Calculated properties

At the DFT-r2SCAN level, TaN (space group P-6m2) (WC-type structure, in compression along [2-1-10], other stresses relaxed) shows a strain energy at 0.8% compressive strain of 1.3 meV atom⁻¹, a strain energy at 2% compressive strain of 8.5 meV atom⁻¹, a strain energy at 4% compressive strain of 36.2 meV atom⁻¹, a strain energy at 6% compressive strain of 86.6 meV atom⁻¹, a strain energy at 8% compressive strain of 162.9 meV atom⁻¹ and a strain energy at 10% compressive strain of 268.9 meV atom⁻¹.
According to DFT-r2SCAN, O2Si (space group P3121) (alpha-quartz lattice, isotropic in-plane tensile strain on (0001), stress-free in the perpendicular direction) has an elastic strain energy per atom under a biaxial strain of 0.8% of 0.4 meV atom⁻¹, an elastic strain energy per atom under a biaxial strain of 2% of 2.7 meV atom⁻¹, an elastic strain energy per atom under a biaxial strain of 4% of 10.5 meV atom⁻¹, an elastic strain energy per atom under a biaxial strain of 5% of 16.1 meV atom⁻¹, an elastic strain energy per atom under a biaxial strain of 5.5% of 19.3 meV atom⁻¹ and an elastic strain energy per atom under a biaxial strain of 6% of 22.7 meV atom⁻¹.
At the DFT-r2SCAN level, MoSi2 (space group I4/mmm) (C11b structure, (013)[100] shear, all other stress components relaxed) shows an E_strain at shear strain γ = 1.4% of 1.7 meV atom⁻¹, an E_strain at shear strain γ = 3.5% of 10.7 meV atom⁻¹, an E_strain at shear strain γ = 7% of 42.2 meV atom⁻¹, an E_strain at shear strain γ = 10.5% of 93.2 meV atom⁻¹, an E_strain at shear strain γ = 14% of 161.1 meV atom⁻¹ and an E_strain at shear strain γ = 17.5% of 241.9 meV atom⁻¹.
According to DFT-r2SCAN, BN (space group F-43m) (under (111)[-1-12] shear, all other stress components relaxed) has an E_strain at shear strain γ = 1.4% of 1.3 meV atom⁻¹, an E_strain at shear strain γ = 3.5% of 8.3 meV atom⁻¹, an E_strain at shear strain γ = 7% of 33.9 meV atom⁻¹, an E_strain at shear strain γ = 10.5% of 77.8 meV atom⁻¹, an E_strain at shear strain γ = 14% of 140.2 meV atom⁻¹ and an E_strain at shear strain γ = 17.5% of 221.4 meV atom⁻¹.
According to DFT-r2SCAN, a periodically ordered alloy containing 1 As_Si per 16 Si lattice sites in Si (space group Fd-3m) (cell formula Si15As, SG F-43m, charge 0, shear plane (111), shear direction [11-2], other σ_ij = 0) has an E_strain at shear strain γ = 21% of 91.0 meV atom⁻¹, an E_strain at shear strain γ = 24.5% of 123.3 meV atom⁻¹, an E_strain at shear strain γ = 28% of 158.8 meV atom⁻¹, an E_strain at shear strain γ = 31.5% of 196.4 meV atom⁻¹, an E_strain at shear strain γ = 35% of 235.5 meV atom⁻¹ and an E_strain at shear strain γ = 36.7% of 254.6 meV atom⁻¹.
At the DFT-r2SCAN level, CSi (space group P63mc) (4H structure, tensile strain applied along [0001], other strain components free to relax) shows an elastic strain energy per atom under a tensile strain of 1% of 1.8 meV atom⁻¹, an elastic strain energy per atom under a tensile strain of 2.5% of 11.0 meV atom⁻¹, an elastic strain energy per atom under a tensile strain of 5% of 42.3 meV atom⁻¹, an elastic strain energy per atom under a tensile strain of 7.5% of 90.7 meV atom⁻¹, an elastic strain energy per atom under a tensile strain of 10% of 152.8 meV atom⁻¹ and an elastic strain energy per atom under a tensile strain of 12.5% of 224.4 meV atom⁻¹.
According to DFT-r2SCAN, W (space group Im-3m) (isotropic in-plane tensile strain, (100) orientation, out-of-plane lattice spacing optimized) has an elastic strain energy per atom under a biaxial strain of 0.8% of 3.9 meV atom⁻¹, an elastic strain energy per atom under a biaxial strain of 2% of 23.7 meV atom⁻¹, an elastic strain energy per atom under a biaxial strain of 4% of 89.9 meV atom⁻¹, an elastic strain energy per atom under a biaxial strain of 6% of 192.0 meV atom⁻¹, an elastic strain energy per atom under a biaxial strain of 8% of 321.4 meV atom⁻¹ and an elastic strain energy per atom under a biaxial strain of 9% of 392.8 meV atom⁻¹.